DFT results

- amorphous SiO2 with 4.1 OH per 100 Å² of surface, reaction O-H* + Mo(cht)(CO)3 → O-Mo(CO)3(cht·H)* (Mo(cht)(CO)3 = tricarbonyl(cycloheptatriene)molybdenum) at a full inhibitor layer of bis(dimethylamino)dimethylsilane (bound by SiMe2(NMe2)2 + H* → SiC4H12N* + C2H7N; 2.1 per nm²), in-plane cell area 1.45 nm², pressure of the gas 10 Pa: transition-state theory on HSE06-D3(BJ)//r2SCAN+rVV10 (remark: not checked against measurements; one patch of a glass that a learned potential made; the slab has a lower form; with estimated vibrations) log10 k_fwd (k_fwd in s⁻¹, adsorbed reactant) at 250 °C -5.5